First-principles data

Compound & Symmetry & Case & Functional & Remark & Maximum zone-center phonon frequency (no LO-TO splitting) [cm^-1] \\
\hline
vanadium ruthenium silicide VRuSi & F$\bar{4}$3m & fixed VNiSi cell & MACE-MPA-0 (machine-learned potential) & without LO-TO splitting & 377 \\
ZnSiN$_2$ & R3m & under uniaxial strain of -2.25% in the [11$\bar{2}$0] direction, other dimensions fixed & PET-OMAD-S (machine-learned potential) & without LO-TO splitting & 1019 \\